Calculated properties

Q: What does ωB97X-D3(BJ) give for the gas-phase ligand metathesis Cu(acac)2 + SiH₂I₂ → Cu(acac)I + SiH₂IOC(CH₃)(CHC(CH₃)(O)) (acac: acetylacetonate)?
A: The Cu-I distance (new bond in the first product) is 2.40 Å, the Cu-I Mayer bond order (new bond in the first product) is 1.16, the Hirshfeld charge on the Cu in the first product is 0.54 e, the Si-O distance (new bond in the second product) is 1.72 Å, the Si-O Mayer bond order (new bond in the second product) is 1.44 and the Hirshfeld charge on the Si in the second product is 0.33 e.

Q: What does r2SCAN+rVV10 give for trisilylamine adsorbed on hydroxylated hexagonal La2O3(0001), with 10.0 OH per nm² (intact molecule, surface coverage 0.83 nm^-2) (remark: not checked against measurements; one of several forms of this termination; the surface is metastable, as it has a lower form; a bond of the surface opens)?
A: The adsorption energy (negative if bound) is -1.28 eV.

Q: What does r²SCAN give for P on Si's site near Si on Ti's site in TiSi (Pnma)?
A: The relaxation volume (192-site supercell) is 0.8 Å³, the distance from the defect atom to the nearest Si atom is 2.40 Å and the Bader charge of the P defect atom is -1.62 e.

Q: What does r2SCAN on HSE06 geometries give for F(O)–v(O) in quartz-type GeO₂ (charge 0, spin 1/2, about C1 symmetry, nucleus: Ge with 3 O at 1.78 to 1.79 Å, with the most spin) (remark: this charge is never the stable one)?
A: The quadrupole coupling eQVzz/h of ⁷³Ge is 25.9 MHz and the net spin on the atom (in its Voronoi cell) is 0.308 electrons.

Task: estimate the r2SCAN+rVV10//rev-vdW-DF2 result for the reaction Cu(hfac)(cod)* → Cu(hfac)* + cod* on Al-terminated θ-CuAl2(001) precovered with 15.9 Al per nm² (1.83 nm² cell, cod: 1,5-cyclooctadiene, hfac: hexafluoroacetylacetonate) (remark: the same calculation in rev-vdW-DF2 missed its lab check on clean surfaces' barriers; the surface itself rearranges; the saddle has no imaginary mode on a rigid slab).
Answer: activation barrier from the adsorbed reactant 0.55 eV

Q: What does RPBE give for MgAl2O4 (Fd-3m) (spinel structure, in tension along [110], other stresses relaxed)?
A: The true tensile stress (at 15% tensile strain) is 21.8 GPa.

Task: estimate the DD-PBE0 on HSE06 geometries result for Y on Zr's site next to interstitial H in ZrSiO4 (I41/amd) (charge -1, spin 1/2, about C1 symmetry, nucleus: O with 1 Si at 1.61 Å and 2 Zr at 2.16 to 2.20 Å, 2.16 Å from the atom with the most spin) (remark: this charge is never the stable one; the sign means little, as η is near 1).
Answer: quadrupole coupling eQVzz/h of ¹⁷O -2.77 MHz

Q: What does RPBE give for Ir solute at the CSL-matched Cu(111)‖Ru(0001) interface (one solute atom per 0.72 nm², with Ru strained -2.7% and -2.7% to fit a 13:12 surface-cell match at 16.1° rotation) (remark: the same calculation in r2SCAN missed its lab check; an idealized interface, with no sites tried inside the Ru; the conductor would break within itself first)?
A: The Rice-Wang change in the work of separation per solute atom (negative if embrittling) (solute on the Ru fracture surface) is 1.13 eV.

Task: estimate the DLPNO-CCSD(T)/CBS//B3LYP-D4 plus ωB97M-V/SMD solvation result for aqueous Si–H oxidation of SiH₂(OH)-H with H₂O₂ as the oxidant (multistep oxidation in 1 M etchant with 3 extra explicit solvent waters) (remark: this method missed its lab check).
Answer: Gibbs energy of the reactant complex relative to the separated reactants (25 °C) 25.7 kJ/mol, Gibbs energy of the intermediate relative to the separated reactants (adduct, 25 °C) 90.6 kJ/mol, Gibbs energy of the second transition state relative to the separated reactants (H-O forms, Si-H breaks, O-O breaks and H transfer, 25 °C) 119.8 kJ/mol and Gibbs energy of the product complex relative to the separated reactants (25 °C) -435.2 kJ/mol

Q: What does PBEsol on HSE06 geometries give for Ge(Y)–Ge(Y) in cubic Y₂O₃ (Ia-3) (charge +1, spin 1/2, on the Y site with 6 O at a mean 2.28 Å and the Y site with 6 O at a mean 2.28 Å, about C1 symmetry, nucleus: O with 3 Y at 2.17 to 2.23 Å, 2.6 Å from the atom with the most spin) (remark: this charge is never the stable one)?
A: The isotropic ¹⁷O hyperfine coupling a is -37.1 MHz, the axial ¹⁷O hyperfine coupling b (A∥ = a + 2b) is -10.2 MHz, the quadrupole coupling eQVzz/h of ¹⁷O is -2.12 MHz and the net spin on the atom (in its Voronoi cell) is 0.083 electrons.

Q: What does GGA-PBEsol give for a single Ag adatom on Ge(100)-(2×1), with one H on each dimer atom (remark: the same calculation in r2SCAN+rVV10 missed its lab check on metal adatoms; it lies within the top layers, so is no ordinary adatom)?
A: The adsorption energy from the free atom (negative if bound) is -1.450 eV.

Task: estimate the HSE06 on r2SCAN+rVV10 geometries result for Ti-doped 2H-WSe₂ (P63/mmc, 12.5% of W sites substituted, 2.0×10²¹ cm⁻³) (layered bulk, neutral dopants in a periodic supercell, undoped r2SCAN+rVV10 lattice parameters, without SOC) (remark: not checked against measurements).
Answer: shift on doping of the lowest level into which the conduction band edge splits 0.069 eV, spectral weight of the lowest level into which the conduction band edge splits 63 %, shift on doping of the second-lowest level into which the conduction band edge splits 0.302 eV and spectral weight of the second-lowest level into which the conduction band edge splits 25 %

Q: What does G0W0@ωB97X-D3(BJ)//ωB97X-D3(BJ) give for gaseous InCl2(hfac) (name: dichloro(hexafluoroacetylacetonato)indium) (remark: not checked against measurements)?
A: The binding energy of occupied level 2 (counted from the highest, with levels of like energy grouped) is 11.9 eV, the binding energy of occupied level 3 (counted from the highest, with levels of like energy grouped) is 11.9 eV, the binding energy of occupied level 4 (counted from the highest, with levels of like energy grouped) is 12.0 eV, the binding energy of occupied level 5 (counted from the highest, with levels of like energy grouped) is 12.3 eV, the binding energy of occupied level 6 (counted from the highest, with levels of like energy grouped) is 13.0 eV and the binding energy of occupied level 7 (counted from the highest, with levels of like energy grouped) is 13.2 eV.

Q: What does ωB97M-V//ωB97X-D3(BJ) give for gaseous W(CO)4(thf) (name: tetracarbonyl(tetrahydrofuran)tungsten)?
A: The C 2p share of the extra electron's orbital in the relaxed anion is 41 %, the W 5d share of the extra electron's orbital in the relaxed anion is 24 %, the O 2p share of the extra electron's orbital in the relaxed anion is 16 %, the W 6s share of the extra electron's orbital in the relaxed anion is 4 %, the C 2s share of the extra electron's orbital in the relaxed anion is 4 % and the share of the extra electron's orbital in the relaxed anion that lies outside the free atoms' occupied shells is 10 %.

Task: estimate the HSE06 at r2SCAN's lattice result for Ga on Al's site next to interstitial H in wurtzite AlN (P63mc) (charge -1, Cs symmetry).
Answer: mean distance from H to 3 Al neighbours (for the defect's H) 1.757 Å

Task: estimate the ωB97X-D3(BJ) result for the formation of GeH₃SiHCl₂ from SiH₂Cl₂ and GeH₂ via gas-phase insertion.
Answer: reaction entropy at 298 K and 1 bar -143.8 J/(mol K) and zero-point contribution to the reaction enthalpy 11.7 kJ/mol

Q: What does HSE give for substitutional C on one Se site with an adjacent Se vacancy on the opposite side of free-standing monolayer 2H-MoSe₂ (remark: not checked against measurements)?
A: The binding energy (positive if they attract) (between neutral defects) is 1.37 eV.

Task: estimate the ωB97X-D3(BJ) result for gaseous Hf(OH)4.
Answer: dipole moment 0.11 D

Task: estimate the HSE06 on r2SCAN geometries result for the N recoil in BN (F-43m) (PKA bonded to 4 B, 184-atom supercell, T = 0 K, recoil about 3° off [111] and 68° from the direction to a bonded neighbor, impact parameter 0.2 Å with the B atom 4.7 Å ahead, single trajectory at a PKA energy of 32.6 eV) (remark: not checked against measurements).
Answer: potential energy over the perfect crystal's (at the trajectory's highest frame) 25.34 eV

Q: What does TASK give for Na interstitial near the SiO₂/Si₃N₄ interface (1.6 Å into the amorphous SiO2 from interface 2, bonded to 3 O at charge +1) (remark: one site in one model; shallow levels aren't counted)?
A: The stable charge across the gap of amorphous Si3N4 is 1 e.

Task: estimate the r2SCAN+rVV10 result for CF₂ on graphite(0001) (intact molecule, surface coverage 0.77 nm^-2).
Answer: shortest nonbonded distance from adsorbate C to surface C 2.96 Å and largest change in C-F bond length on adsorption 0.004 Å

Q: What does r²SCAN give for Pt(Si) in NbSi₂ (P6₂22) (remark: not checked against measurements)?
A: The solution energy (against bulk Pt and bulk Si) is 0.84 eV.

Q: What does LAK on r2SCAN geometries give for an O atom (bonded to 1 In, 2 Ga and 1 Zn; 3.32 Å from the defect) at interstitial H (charge +1; as a hydroxyl; nearest metals Ga at 2.5 Å, In at 2.7 Å, Ga at 2.9 Å, In at 3.1 Å and Zn at 3.1 Å) in non-crystalline InGaZnO₄ formed by cooling at 3 kelvin per picosecond (remark: such values missed their lab check; a learned potential made the glass)?
A: The quadrupole coupling C_Q of ¹⁷O is -1.80 MHz.

Task: estimate the RPBE//rev-vdW-DF2 result for the reaction SiH3CH3* → CH3* + SiH3* on Ni/Si-terminated NiSi(111) precovered with 2.6 Si per nm² (1.16 nm² cell) (remark: not checked against measurements).
Answer: reaction energy (each species adsorbed separately) -0.72 eV